Simulation summary

## TiZrN₂ (space group P-6m2, no. 187)
r2SCAN results
volume: 11.1 Å³/atom

## GeSiO4 (space group Pc), +0.5% uniaxial strain along [010]
CHGNet 0.3.0+D3(BJ) (machine-learned potential) results
volume: 14.4 Å³/atom